Simulation summary

melt-quenched amorphous InGaZnO$_4$ (quench rate 3 K/ps), In atom (bonded to 6 O; 2.58 Å from the defect) at interstitial H (charge +1; as a hydroxyl; nearest metals In at 2.6 Å, Zn at 2.6 Å, In at 2.6 Å, Ga at 2.7 Å and Zn at 2.9 Å) / HSE06 on r2SCAN geometries (remark: such values missed their lab check, which had only other elements; a learned potential made the glass; includes a lasting rearrangement of the glass) / nuclear quadrupole interaction constant C_Q(¹¹⁵In): 232 MHz